First-principles data

pristine Mo(110), surface Mo atom (bonded to 10 Mo, and to Si of the adsorbate; level with the adsorbate-free surface's top heavy atom) beside the adsorbed product of the step SiMe3(NMe2) → SiMe3* + NMe2*, θ = 0.89 nm⁻² by r2SCAN ΔSCF on r2SCAN+rVV10 geometries (remark: its lab check passed, but had no case like this; the product may have lower forms) => core-level Mo 3d5/2 binding energy (from the Fermi level, calibrated to one measured line) 227.59 eV, core-level Mo 3d5/2 binding-energy shift (relative to the substrate's own line) -0.31 eV, initial-state part of the Mo 3d5/2 shift (relative to the substrate's own line) -0.23 eV, final-state (screening) part of the Mo 3d5/2 shift (relative to the substrate's own line) -0.08 eV